Computed values

Q: What does MS-PBEl give for CsRbLi2SiO4 [P-1] (remark: doubtful: it includes the strain energy of another functional's geometry)?
A: The energy of mixing from Rb2Li2SiO4 and Cs2Li2SiO4 in the P-1 structure is -1.005 meV/atom.